Simulation summary

cubic ZrAuIn intermetallic (space group #216) was studied in DFT-r2SCAN (remark: signs depend on the cell's orientation), where its ionic Pockels coefficient r41 equals -0.28 pm/V.